First-principles data

When the reactant complex of the gas-phase protolysis Ru(acac)2(CO)2 + HCl → Ru(acac)Cl(CO)2 + Hacac (singlet; Hacac: acetylacetone (enol), acac: acetylacetonate) is calculated with r²SCAN-D4//ωB97X-D3(BJ) (remark: not checked against measurements), the enthalpy at 298 K relative to the separated reactants is -33.3 kJ/mol.
We ran PBE0-D3(BJ)//ωB97X-D3(BJ) on the gas-phase AlF3···SiH(CH3)3 adduct formed prior to ligand exchange to AlHF2 and SiF(CH3)3 (calculated as a singlet) (remark: not checked against measurements) and found that its enthalpy at 298 K relative to the separated reactants is -70.2 kJ/mol.
We ran r²SCAN-D4//ωB97X-D3(BJ) on the reactant complex of the gas-phase ligand exchange SnH3(CH3) + BH3 → SnH4 + BH2CH3 (singlet) (remark: not checked against measurements) and found that its enthalpy at 298 K relative to the separated reactants is -78.1 kJ/mol.
When the reactant complex of the gas-phase ligand exchange Ti(CH3)Cl3 + Al(C2H5)3 → Ti(C2H5)Cl3 + Al(C2H5)2(CH3) (singlet) is calculated with PW6B95-D3(BJ)//ωB97X-D3(BJ) (remark: not checked against measurements), the enthalpy at 298 K relative to the separated reactants is -35.8 kJ/mol.
We ran PBE0-D3(BJ)//ωB97X-D3(BJ) on the post-reactive complex for Ta(CH3)F4 + Al(CH3)3 → Ta(CH3)2F3 + Al(CH3)2F (ligand exchange, gas phase) (calculated as a singlet) (remark: not checked against measurements) and found that its enthalpy at 298 K relative to the separated reactants is -113.6 kJ/mol.
When an intermediate of the gas-phase ligand exchange Cu(hfac)(cod) + AlH3 → CuH(cod) + AlH2(hfac) (singlet, with both the old and the new bonds; cod: 1,5-cyclooctadiene, hfac: hexafluoroacetylacetonate) is calculated with PW6B95-D3(BJ)//ωB97X-D3(BJ) (remark: not checked against measurements), the enthalpy at 298 K relative to the separated reactants is -144.2 kJ/mol.
We ran r²SCAN-D4//ωB97X-D3(BJ) on the entrance-channel complex of the protolysis AlH(CH3)2(g) + HN(CH3)2(g) → Al(N(CH3)2)(CH3)2(g) + H2(g) (calculated as a singlet) (remark: not checked against measurements) and found that its enthalpy at 298 K relative to the separated reactants is -123.7 kJ/mol.
We ran ωB97M-V//ωB97X-D3(BJ) on the reactant complex of the gas-phase addition Mo((CH3)3CN)2Cl2 + BH3 → MoH(BH2NC(CH3)3)((CH3)3CN)Cl2 (calculated as a singlet) (remark: not checked against measurements) and found that its enthalpy at 298 K relative to the separated reactants is -72.3 kJ/mol.
When the product adduct Zr(N(CH3)2)3(HCOO)···HN(CH3)2 of the gas-phase protolysis of Zr(N(CH3)2)4 by HCOOH (calculated as a singlet) is calculated with ωB97M-V//ωB97X-D3(BJ) (remark: not checked against measurements), the enthalpy at 298 K relative to the separated reactants is -187.8 kJ/mol.
When the gas-phase WHCl5···BH3 adduct formed prior to ligand exchange to WH2Cl4 and BH2Cl (calculated as a singlet) is calculated with PW6B95-D3(BJ)//ωB97X-D3(BJ) (remark: not checked against measurements), the enthalpy at 298 K relative to the separated reactants is -39.4 kJ/mol.
We ran PBE0-D3(BJ)//ωB97X-D3(BJ) on the prereaction complex for gas-phase formation of Hf(NH2)2F2 and HF from Hf(NH2)F3 and NH3 by protonolysis (calculated as a singlet) (remark: not checked against measurements) and found that its enthalpy at 298 K relative to the separated reactants is -85.5 kJ/mol.
We ran r²SCAN-D4//ωB97X-D3(BJ) on an intermediate in the gas-phase ligand metathesis TaBr5 + TiCl4 → TaBr4Cl + TiBrCl3 (singlet, with both the reactant and the product bonds) (remark: not checked against measurements) and found that its enthalpy at 298 K relative to the separated reactants is -19.6 kJ/mol.
When the gas-phase TiHF3···AlH3 adduct formed prior to ligand exchange to TiH2F2 and AlH2F (calculated as a singlet) is calculated with ωB97M-V//ωB97X-D3(BJ) (remark: not checked against measurements), the enthalpy at 298 K relative to the separated reactants is -82.9 kJ/mol.
We ran ωB97M-V//ωB97X-D3(BJ) on the reactant complex of the gas-phase ligand exchange Al(C2H5)(CH3)2 + Zn(C2H5)2 → Al(C2H5)2(CH3) + Zn(C2H5)(CH3) (singlet) (remark: not checked against measurements) and found that its enthalpy at 298 K relative to the separated reactants is -42.4 kJ/mol.
We ran r²SCAN-D4//ωB97X-D3(BJ) on an intermediate in the gas-phase ligand metathesis RhCl(PF3)2 + SiH(CH3)3 → RhH(PF3)2 + SiCl(CH3)3 (singlet, Rh–Cl not yet broken, Rh–H already formed, no other reacting bond present) (remark: not checked against measurements) and found that its enthalpy at 298 K relative to the separated reactants is -106.4 kJ/mol.
When the reactant complex of the gas-phase abstraction Sc(Me-amd)Cp2 + H → Sc(CH3NC(CH3)NCH2)Cp2 + H2 (doublet; Me-amd: N,N'-dimethylacetamidinate) is calculated with PBE0-D3(BJ)//ωB97X-D3(BJ) (remark: not checked against measurements), the enthalpy at 298 K relative to the separated reactants is -0.1 kJ/mol.